Relaxed structures from a DFT study of atomic H adsorbed on Ni-terminated δ-Ni2Si(100) (axes b < a < c) precovered with 1.9 Cl per nm²

They can include metastable forms and reference structures, such as a clean host or a free molecule. Learned potentials proposed many of the starting structures, and made any amorphous part.

A slab (Cl2HNi48Si24), relaxed in rev-vdW-DF2 with the first 32 atoms held:
75
Lattice="10.2355 0 0 -0.551 10.2207 0 0 0 22.5" pbc="T T F"
Ni 0.311 1.679 6
Ni 7.85 4.234 6
Ni 5.154 6.789 6
Ni 2.457 9.344 6
Ni 4.737 0.949 6.646
Ni 2.041 3.504 6.646
Ni 9.58 6.059 6.646
Ni 6.883 8.614 6.646
Si 9.008 0.055 6.872
Si 6.311 2.61 6.872
Si 3.615 5.165 6.872
Si 0.918 7.72 6.872
Si 2.542 1.332 7.232
Si -0.155 3.887 7.232
Si 7.384 6.443 7.232
Si 4.687 8.998 7.232
Ni 8.507 2.226 7.459
Ni 5.81 4.782 7.459
Ni 3.114 7.337 7.459
Ni 0.417 9.892 7.459
Ni 6.777 0.401 8.104
Ni 4.081 2.956 8.104
Ni 1.384 5.511 8.104
Ni 8.923 8.067 8.104
Ni 0.762 2.154 8.508
Ni 8.3 4.709 8.508
Ni 5.604 7.264 8.508
Ni 2.907 9.819 8.508
Ni 9.268 0.329 9.154
Ni 6.571 2.884 9.154
Ni 3.874 5.439 9.154
Ni 1.178 7.994 9.154
Si 7.134 8.88 9.237
Si 2.293 3.761 9.267
Si 4.986 1.222 9.389
Si 9.841 6.336 9.384
Si 8.716 2.474 9.78
Si 6.047 5.021 9.783
Si 3.337 7.573 9.782
Si 0.648 10.124 9.784
Ni 2.77 1.569 9.947
Ni 0.076 4.141 9.904
Ni 7.632 6.7 9.905
Ni 4.924 9.248 9.902
Ni 7.127 0.883 10.579
Ni 4.538 3.354 10.57
Ni 1.758 5.964 10.574
Ni 9.412 8.473 10.612
Ni 0.334 1.736 11.022
Ni 7.925 4.319 11.019
Ni 2.541 9.411 10.975
Ni 5.21 6.843 11.086
Ni 6.887 8.621 11.422
Ni 2.019 3.477 11.461
Ni 4.723 0.933 11.678
Ni 9.579 6.05 11.668
Si 9.02 0.069 11.912
Si 3.63 5.172 11.901
Ni 8.442 2.245 12.214
Si -0.158 3.868 12.226
Ni 5.835 4.728 12.223
Si 7.376 6.446 12.22
Ni 3.054 7.348 12.207
Si 4.674 8.987 12.222
Si 2.549 1.322 12.292
Ni 0.442 9.846 12.253
Si 6.19 2.488 12.393
Si 0.803 7.604 12.394
Ni 6.882 0.227 12.993
Ni 3.92 3.071 12.988
Ni 1.493 5.342 12.997
Ni 8.733 8.152 13.017
H 1.679 0.474 13.462
Cl 2.625 4.118 14.572
Cl 7.422 9.201 14.569

A slab (Cl2HNi48Si24), relaxed in rev-vdW-DF2 with the first 32 atoms held:
75
Lattice="10.2355 0 0 -0.551 10.2207 0 0 0 22.5" pbc="T T F"
Ni 0.311 1.679 6
Ni 7.85 4.234 6
Ni 5.154 6.789 6
Ni 2.457 9.344 6
Ni 4.737 0.949 6.646
Ni 2.041 3.504 6.646
Ni 9.58 6.059 6.646
Ni 6.883 8.614 6.646
Si 9.008 0.055 6.872
Si 6.311 2.61 6.872
Si 3.615 5.165 6.872
Si 0.918 7.72 6.872
Si 2.542 1.332 7.232
Si -0.155 3.887 7.232
Si 7.384 6.443 7.232
Si 4.687 8.998 7.232
Ni 8.507 2.226 7.459
Ni 5.81 4.782 7.459
Ni 3.114 7.337 7.459
Ni 0.417 9.892 7.459
Ni 6.777 0.401 8.104
Ni 4.081 2.956 8.104
Ni 1.384 5.511 8.104
Ni 8.923 8.067 8.104
Ni 0.762 2.154 8.508
Ni 8.3 4.709 8.508
Ni 5.604 7.264 8.508
Ni 2.907 9.819 8.508
Ni 9.268 0.329 9.154
Ni 6.571 2.884 9.154
Ni 3.874 5.439 9.154
Ni 1.178 7.994 9.154
Si 4.987 1.208 9.23
Si 9.824 6.324 9.235
Si 2.299 3.777 9.372
Si 7.142 8.883 9.367
Si 8.746 2.46 9.784
Si 6.042 5.027 9.774
Si 3.349 7.581 9.777
Si 0.638 10.141 9.78
Ni 2.779 1.588 9.894
Ni 0.087 4.138 9.902
Ni 7.614 6.695 9.91
Ni 4.929 9.24 9.911
Ni 7.252 0.773 10.577
Ni 4.47 3.447 10.572
Ni 1.829 5.92 10.566
Ni 9.285 8.556 10.575
Ni 0.409 1.774 11.02
Ni 7.876 4.276 11.086
Ni 5.195 6.786 11.052
Ni 2.502 9.421 11.084
Ni 4.743 0.969 11.415
Ni 9.566 6.049 11.418
Ni 6.858 8.576 11.645
Ni 2.065 3.512 11.664
Si 6.346 2.603 11.882
Si 0.901 7.748 11.876
Si 2.57 1.341 12.217
Ni 8.548 2.157 12.219
Si -0.155 3.883 12.215
Si 3.527 5.108 12.249
Si 7.359 6.405 12.228
Ni 3.097 7.322 12.219
Si 4.67 8.988 12.211
Ni 0.361 9.931 12.224
Ni 5.757 4.747 12.367
Si 8.328 10.128 12.366
Ni 6.595 0.48 12.977
Ni 1.204 5.616 12.974
Ni 9.009 7.883 12.978
Ni 4.253 2.803 13.053
H 5.153 4.062 13.694
Cl -0.085 6.663 14.543
Cl 5.235 1.327 14.576

A slab (Cl2HNi48Si24), relaxed in rev-vdW-DF2 with the first 32 atoms held:
75
Lattice="10.2355 0 0 -0.551 10.2207 0 0 0 22.5" pbc="T T F"
Ni 0.311 1.679 6
Ni 7.85 4.234 6
Ni 5.154 6.789 6
Ni 2.457 9.344 6
Ni 4.737 0.949 6.646
Ni 2.041 3.504 6.646
Ni 9.58 6.059 6.646
Ni 6.883 8.614 6.646
Si 9.008 0.055 6.872
Si 6.311 2.61 6.872
Si 3.615 5.165 6.872
Si 0.918 7.72 6.872
Si 2.542 1.332 7.232
Si -0.155 3.887 7.232
Si 7.384 6.443 7.232
Si 4.687 8.998 7.232
Ni 8.507 2.226 7.459
Ni 5.81 4.782 7.459
Ni 3.114 7.337 7.459
Ni 0.417 9.892 7.459
Ni 6.777 0.401 8.104
Ni 4.081 2.956 8.104
Ni 1.384 5.511 8.104
Ni 8.923 8.067 8.104
Ni 0.762 2.154 8.508
Ni 8.3 4.709 8.508
Ni 5.604 7.264 8.508
Ni 2.907 9.819 8.508
Ni 9.268 0.329 9.154
Ni 6.571 2.884 9.154
Ni 3.874 5.439 9.154
Ni 1.178 7.994 9.154
Si 7.131 8.875 9.224
Si 2.296 3.777 9.333
Si 9.841 6.325 9.339
Si 4.99 1.226 9.354
Si 8.738 2.478 9.765
Si 6.046 5.02 9.782
Si 3.336 7.575 9.794
Si 0.651 10.138 9.775
Ni 2.785 1.584 9.916
Ni 0.081 4.143 9.941
Ni 7.619 6.683 9.887
Ni 4.912 9.245 9.894
Ni 7.159 0.852 10.545
Ni 4.522 3.412 10.539
Ni 1.765 5.968 10.571
Ni 9.386 8.457 10.568
Ni 2.51 9.418 11.028
Ni 0.386 1.764 11.065
Ni 7.853 4.268 11.083
Ni 5.161 6.738 11.112
Ni 6.84 8.562 11.398
Ni 4.752 0.913 11.617
Ni 2.049 3.52 11.567
Ni 9.528 6.048 11.588
Si 9.009 0.025 11.839
Si 2.57 1.365 12.247
Ni 8.49 2.185 12.193
Si 6.271 2.472 12.23
Si 3.572 5.141 12.166
Si 7.337 6.402 12.203
Ni 3.031 7.345 12.22
Si 4.666 8.948 12.204
Ni 0.43 9.89 12.214
Si -0.191 3.859 12.279
Si 0.773 7.661 12.281
Ni 5.797 4.698 12.433
Ni 6.884 0.189 12.946
Ni 4.101 2.978 12.964
Ni 1.367 5.505 12.956
Ni 8.714 8.148 12.952
H 5.057 4.066 13.756
Cl 0.224 4.287 14.489
Cl 7.439 9.185 14.535

A slab (Cl2HNi48Si24), relaxed in rev-vdW-DF2 with the first 32 atoms held:
75
Lattice="10.2355 0 0 -0.551 10.2207 0 0 0 22.5" pbc="T T F"
Ni 0.311 1.679 6
Ni 7.85 4.234 6
Ni 5.154 6.789 6
Ni 2.457 9.344 6
Ni 4.737 0.949 6.646
Ni 2.041 3.504 6.646
Ni 9.58 6.059 6.646
Ni 6.883 8.614 6.646
Si 9.008 0.055 6.872
Si 6.311 2.61 6.872
Si 3.615 5.165 6.872
Si 0.918 7.72 6.872
Si 2.542 1.332 7.232
Si -0.155 3.887 7.232
Si 7.384 6.443 7.232
Si 4.687 8.998 7.232
Ni 8.507 2.226 7.459
Ni 5.81 4.782 7.459
Ni 3.114 7.337 7.459
Ni 0.417 9.892 7.459
Ni 6.777 0.401 8.104
Ni 4.081 2.956 8.104
Ni 1.384 5.511 8.104
Ni 8.923 8.067 8.104
Ni 0.762 2.154 8.508
Ni 8.3 4.709 8.508
Ni 5.604 7.264 8.508
Ni 2.907 9.819 8.508
Ni 9.268 0.329 9.154
Ni 6.571 2.884 9.154
Ni 3.874 5.439 9.154
Ni 1.178 7.994 9.154
Si 4.977 1.217 9.254
Si 9.844 6.334 9.34
Si 7.151 8.884 9.349
Si 2.295 3.774 9.381
Si 8.73 2.473 9.775
Si 6.037 5.033 9.77
Si 3.349 7.552 9.796
Si 0.636 10.126 9.798
Ni 2.757 1.568 9.931
Ni 0.081 4.136 9.924
Ni 7.637 6.708 9.923
Ni 4.925 9.242 9.877
Ni 1.805 5.921 10.545
Ni 7.21 0.8 10.566
Ni 4.447 3.421 10.554
Ni 9.348 8.538 10.614
Ni 0.345 1.743 10.989
Ni 5.249 6.861 11.044
Ni 2.484 9.329 11.028
Ni 7.904 4.323 11.066
Ni 4.689 0.89 11.44
Ni 2.042 3.439 11.646
Ni 9.566 6.081 11.569
Ni 6.862 8.635 11.603
Si 6.301 2.609 11.855
Ni 8.501 2.217 12.199
Ni 5.76 4.774 12.193
Ni 3.127 7.242 12.218
Si 0.892 7.679 12.245
Si 4.656 8.969 12.192
Si 8.899 0.006 12.298
Si 2.523 1.294 12.276
Si -0.154 3.894 12.254
Si 7.355 6.427 12.269
Ni 0.366 9.89 12.271
Si 3.534 5.001 12.388
Ni 1.344 5.496 12.908
Ni 6.585 0.501 12.968
Ni 4.206 2.76 12.965
Ni 8.911 8.053 13.008
H 1.703 0.405 13.476
Cl 7.714 6.835 14.494
Cl 5.31 1.525 14.558

A slab (Cl2HNi48Si24), relaxed in rev-vdW-DF2 with the first 32 atoms held:
75
Lattice="10.2355 0 0 -0.551 10.2207 0 0 0 22.5" pbc="T T F"
Ni 0.311 1.679 6
Ni 7.85 4.234 6
Ni 5.154 6.789 6
Ni 2.457 9.344 6
Ni 4.737 0.949 6.646
Ni 2.041 3.504 6.646
Ni 9.58 6.059 6.646
Ni 6.883 8.614 6.646
Si 9.008 0.055 6.872
Si 6.311 2.61 6.872
Si 3.615 5.165 6.872
Si 0.918 7.72 6.872
Si 2.542 1.332 7.232
Si -0.155 3.887 7.232
Si 7.384 6.443 7.232
Si 4.687 8.998 7.232
Ni 8.507 2.226 7.459
Ni 5.81 4.782 7.459
Ni 3.114 7.337 7.459
Ni 0.417 9.892 7.459
Ni 6.777 0.401 8.104
Ni 4.081 2.956 8.104
Ni 1.384 5.511 8.104
Ni 8.923 8.067 8.104
Ni 0.762 2.154 8.508
Ni 8.3 4.709 8.508
Ni 5.604 7.264 8.508
Ni 2.907 9.819 8.508
Ni 9.268 0.329 9.154
Ni 6.571 2.884 9.154
Ni 3.874 5.439 9.154
Ni 1.178 7.994 9.154
Si 4.984 1.208 9.226
Si 9.827 6.323 9.236
Si 2.301 3.778 9.397
Si 7.143 8.886 9.368
Si 8.744 2.459 9.773
Si 6.036 5.028 9.774
Si 3.348 7.577 9.778
Si 0.636 10.14 9.78
Ni 2.773 1.59 9.915
Ni 0.096 4.135 9.909
Ni 7.613 6.696 9.909
Ni 4.929 9.24 9.905
Ni 7.243 0.793 10.572
Ni 4.444 3.442 10.585
Ni 1.842 5.918 10.565
Ni 9.29 8.547 10.576
Ni 0.381 1.76 11.02
Ni 5.203 6.837 11.039
Ni 7.9 4.28 11.068
Ni 2.495 9.399 11.078
Ni 4.739 0.939 11.411
Ni 9.579 6.062 11.422
Ni 6.867 8.604 11.644
Ni 2.052 3.504 11.724
Si 6.331 2.598 11.873
Si 0.907 7.732 11.91
Si 2.551 1.3 12.219
Ni 8.524 2.164 12.236
Si 10.022 3.879 12.189
Ni 5.801 4.771 12.234
Si 3.58 5.108 12.228
Si 7.381 6.438 12.222
Ni 3.101 7.307 12.229
Si 4.671 8.987 12.218
Ni 0.355 9.912 12.229
Si 8.335 10.15 12.37
Ni 6.595 0.483 12.984
Ni 4.225 2.767 12.986
Ni 1.228 5.564 12.98
Ni 9.005 7.902 12.996
H 1.304 3.939 13.268
Cl -0.081 6.668 14.545
Cl 5.322 1.549 14.562

A slab (Cl2Ni48Si24), relaxed in rev-vdW-DF2 with the first 32 atoms held:
74
Lattice="10.2355 0 0 -0.551 10.2207 0 0 0 22.5" pbc="T T F"
Ni 0.311 1.679 6
Ni 7.85 4.234 6
Ni 5.154 6.789 6
Ni 2.457 9.344 6
Ni 4.737 0.949 6.646
Ni 2.041 3.504 6.646
Ni 9.58 6.059 6.646
Ni 6.883 8.614 6.646
Si 9.008 0.055 6.872
Si 6.311 2.61 6.872
Si 3.615 5.165 6.872
Si 0.918 7.72 6.872
Si 2.542 1.332 7.232
Si -0.155 3.887 7.232
Si 7.384 6.443 7.232
Si 4.687 8.998 7.232
Ni 8.507 2.226 7.459
Ni 5.81 4.782 7.459
Ni 3.114 7.337 7.459
Ni 0.417 9.892 7.459
Ni 6.777 0.401 8.104
Ni 4.081 2.956 8.104
Ni 1.384 5.511 8.104
Ni 8.923 8.067 8.104
Ni 0.762 2.154 8.508
Ni 8.3 4.709 8.508
Ni 5.604 7.264 8.508
Ni 2.907 9.819 8.508
Ni 9.268 0.329 9.154
Ni 6.571 2.884 9.154
Ni 3.874 5.439 9.154
Ni 1.178 7.994 9.154
Si 4.985 1.211 9.232
Si 9.828 6.321 9.232
Si 2.298 3.776 9.373
Si 7.14 8.886 9.373
Si 8.738 2.46 9.782
Si 6.031 5.025 9.782
Si 3.345 7.57 9.782
Si 0.638 10.136 9.782
Ni 2.773 1.583 9.904
Ni 0.083 4.132 9.904
Ni 7.615 6.693 9.904
Ni 4.925 9.242 9.904
Ni 7.235 0.79 10.574
Ni 4.444 3.435 10.575
Ni 1.842 5.9 10.575
Ni 9.287 8.545 10.574
Ni 0.38 1.751 11.021
Ni 5.221 6.861 11.021
Ni 7.899 4.285 11.087
Ni 2.506 9.396 11.086
Ni 4.738 0.949 11.416
Ni 9.58 6.06 11.416
Ni 2.029 3.492 11.656
Ni 6.872 8.602 11.655
Si 6.323 2.621 11.888
Si 0.929 7.732 11.887
Si 2.54 1.318 12.219
Ni 8.524 2.17 12.222
Si -0.169 3.885 12.219
Ni 5.753 4.796 12.221
Si 7.382 6.428 12.22
Ni 3.131 7.28 12.221
Si 4.673 8.995 12.219
Ni 0.36 9.906 12.222
Si 3.497 5.041 12.373
Si 8.34 10.151 12.374
Ni 6.595 0.494 12.986
Ni 4.184 2.779 12.986
Ni 1.202 5.604 12.985
Ni 9.025 7.89 12.985
Cl 5.308 1.551 14.556
Cl -0.086 6.66 14.555
